crystal; space group; case; method; remark; B0 [GPa]
Al4 Cu2 Ni1 Rh1; #25; -; PET-OMat-S (machine-learned potential); -; 142
ordered Na0.5Li0.5Ta0.5Nb0.5O3; #146; superlattice, 1/1 stacking; MACE-MPA-0+D3(BJ) (machine-learned potential); -; 116
ordered Al0.25In0.25Ga0.5Sb; #6; superlattice, 1/1 stacking; PET-OMat-S (machine-learned potential); -; 42
ordered LaBr1.5Cl1.5; #147; superlattice, 2/2 stacking; MACE-MPA-0 (machine-learned potential); -; 28
NbWAlC; P63mc; -; PET-OMAD-S (machine-learned potential); -; 177
BaSrW2O6; P4/mmm; -; PET-OMat-S (machine-learned potential); -; 151
ordered ZnTe0.25S0.25Se0.5; #156; superlattice, 1/1 stacking; Stillinger-Weber (force field); -; 88
Ag4 Pt1; #166; -; EAM (force field); -; 122
ordered Mg0.25Zn0.25Cd0.5Se; #6; superlattice, 1/1 stacking; MACE-MPA-0+D3(BJ) (machine-learned potential); -; 49
Mo2TeSSe2; R3m; 1 + 1 superlattice; PBE+D3(BJ); -; 56
ordered Li2InSb0.5As0.5; #123; superlattice, 1/1 stacking; PET-OMAD-S (machine-learned potential); doubtful: it relaxed to a cell whose proportions differ from the given one's by over 8%; 39
Bi1 Ga1 In1 Sb1; #160; superlattice, 1/1 stacking; PET-MAD-S 1.6 (machine-learned potential); -; 39
As1 Ga3 P1 Sb1; #8; -; PET-MAD-S 1.6 (machine-learned potential); -; 62
As1 Ba2 Br2 P1; #1; superlattice, 1/1 stacking; SevenNet-l3i5 (machine-learned potential); -; 31
MoWSi2C4; P3m1; 1 + 1 superlattice; MACE-MPA-0 (machine-learned potential); -; 176
ordered NbAs0.5P0.5; #25; superlattice, 1/1 stacking; MACE-MPA-0 (machine-learned potential); -; 192